{"formula": "tetragonal Bi1 Cu2 In1 Se4", "sg": "I4̄2m", "xc": "vdW-DF3-opt2", "conduction-band effective mass [m₀]": 0.64}
{"formula": "monoclinic O6 Si2 Ti1", "sg": "C2", "case": "+1.2% [010] uniaxial strain", "xc": "rSCAN", "remark": "doubtful", "conduction-band effective mass [m₀]": 6.28}
{"formula": "RbSbF4", "sg": "C2", "case": "on the lattice of CsSbF4", "xc": "HSE06", "conduction-band effective mass [m₀]": 1.42}
{"formula": "tetragonal ordered Hf₀.₂₅Zr₀.₇₅Se₂", "sg": "P4̄m2", "xc": "r2SCAN", "conduction-band effective mass [m₀]": 0.56}
{"formula": "trigonal Ba3 Ca2 Nb4 O15", "sg": "P3m1", "xc": "r2SCAN", "conduction-band effective mass [m₀]": 0.95}
{"formula": "rhombohedral ordered Sn₀.₅Si₀.₅O₂", "sg": "R3m", "xc": "mBJ", "conduction-band effective mass [m₀]": 0.81}
{"formula": "cubic Be1 Te1", "sg": "F4̄3m", "case": "+2.4% [110] uniaxial strain", "xc": "GLLB-SC", "conduction-band effective mass [m₀]": 0.37}
{"formula": "PdTe2Br6", "sg": "P-1", "case": "at 6 GPa", "xc": "r2SCAN+D3(BJ)", "conduction-band effective mass [m₀]": 0.46}
{"formula": "monoclinic As1 B6 P5", "sg": "Cm", "xc": "r2SCAN", "remark": "doubtful", "conduction-band effective mass [m₀]": 0.30}
{"formula": "tetragonal Au1 K3 Na2 O2 Te1", "sg": "P4̄m2", "case": "ε_biax = -2% in the (001) plane", "xc": "LDA", "conduction-band effective mass [m₀]": 1.06}
{"formula": "rhombohedral Ca1 O3 Zr1", "sg": "R3̄c", "xc": "LAK", "conduction-band effective mass [m₀]": 0.74}
{"formula": "HgInTeI", "sg": "P3m1", "case": "+0.8% biaxial strain in the (0001) plane", "xc": "optB88-vdW", "conduction-band effective mass [m₀]": 0.12}
{"formula": "triclinic C₁₄H₁₂Cl₆Si₂", "sg": "P1̄", "case": "at a pressure of 1 GPa", "xc": "HSE06+D3", "remark": "doubtful", "conduction-band effective mass [m₀]": 1.94}
{"formula": "hexagonal Ca1 Hf1 La2 O6", "sg": "P6̄m2", "xc": "PBEsol", "conduction-band effective mass [m₀]": 0.78}
{"formula": "monoclinic Br2 Ga1", "sg": "Cm", "xc": "optB88-vdW", "conduction-band effective mass [m₀]": 0.80}
{"formula": "tetragonal Ga1 Hg2 Na1 S4", "sg": "I4̄2m", "case": "ε_biax = +0.75% in the (001) plane", "xc": "SOGGA", "conduction-band effective mass [m₀]": 0.12}
{"formula": "CaO", "sg": "Pm-3m", "xc": "HISS+SOC", "conduction-band effective mass [m₀]": 0.59, "experiment": "CaO (phase not stated): electron mass = 0.68 m_e (700 to 800 K, polaron, Hall mobility)"}
{"formula": "CdI2-type NiO₂", "case": "+0.8% [11̄00] uniaxial strain", "xc": "r2SCAN+D3(BJ)", "remark": "doubtful", "conduction-band effective mass [m₀]": 0.84}
{"formula": "orthorhombic F5 Ga1 Zn1", "sg": "Immm", "xc": "PBEsol+D3(BJ)", "conduction-band effective mass [m₀]": 0.42}
{"formula": "tetragonal Br5 Cl1 Cs2 Hf1", "sg": "I4mm", "case": "same cell size and shape as Cs₂TiClBr₅", "xc": "r2SCAN", "remark": "doubtful", "conduction-band effective mass [m₀]": 1.49}
{"formula": "monoclinic Ag1 F6 S16 Sb1", "sg": "C2/c", "xc": "HSE06+D3(BJ)", "remark": "doubtful", "conduction-band effective mass [m₀]": 1.86}
{"formula": "rhombohedral Ge2 O6 Sr1 Zn1", "sg": "R3̄", "xc": "LDA", "conduction-band effective mass [m₀]": 0.36}
{"formula": "monoclinic Al1 Cs1 Se3", "sg": "Cc", "xc": "r2SCAN", "conduction-band effective mass [m₀]": 1.46}
{"formula": "rhombohedral C1 S14", "sg": "R3̄m", "case": "at a pressure of 0.5 GPa", "xc": "LDA", "conduction-band effective mass [m₀]": 0.60}
{"formula": "monoclinic Ag4 B2 Ga1 S8 Sc1", "sg": "C2", "xc": "r2SCAN", "remark": "doubtful", "conduction-band effective mass [m₀]": 1.68}
{"formula": "rhombohedral Mg3 Se2 Sn1 Te2", "sg": "R3m", "case": "ε_biax = -1.2% in the (112̄0) plane", "xc": "r2SCAN", "conduction-band effective mass [m₀]": 0.25}
{"formula": "rhombohedral Cl1 Cs1 S3", "sg": "R3m", "xc": "PBEsol", "remark": "doubtful", "conduction-band effective mass [m₀]": 4.73}
{"formula": "monoclinic Al1 Hg1 In1 S2 Te2", "sg": "C2", "xc": "r2SCAN", "conduction-band effective mass [m₀]": 0.18}
{"formula": "2H-GaS", "case": "-1.5% [112̄0] uniaxial strain", "xc": "rev-vdW-DF2", "conduction-band effective mass [m₀]": 0.40}
{"formula": "YbI2", "sg": "Pnma", "case": "on the lattice of EuI2", "xc": "r2SCAN", "conduction-band effective mass [m₀]": 0.52}
{"formula": "monoclinic Au1 Ge1 In1 S2 Se2", "sg": "C2", "case": "ε = +1.6% along [100], all other strain components zero", "xc": "mTASK", "conduction-band effective mass [m₀]": 0.23}
{"formula": "orthorhombic ZnSiN2", "sg": "Pna21", "case": "+3% shear strain between [001] and [100]", "xc": "PBEsol", "conduction-band effective mass [m₀]": 0.33}